First-principles data

rock-salt MgSe in Fm-3m, -2% uniaxial strain along [111] by PBEsol -> calculated lowest direct bandgap 2.420 eV [lab value: unstrained MgSe (zincblende, F-43m): band gap 4.0 eV]
monoclinic Au4Zr2Se3S3 in Cm by HSE06 -> calculated lowest direct bandgap 1.331 eV
trigonal InAl2P2As in P3m1, on the lattice of GaAl2P2As by WC -> calculated lowest direct bandgap 2.027 eV
orthorhombic AgNCO in Cmcm by HSE06+D3 (remark: doubtful: it relaxed to a cell whose proportions differ from the given one's by over 8%) -> calculated lowest direct bandgap 3.757 eV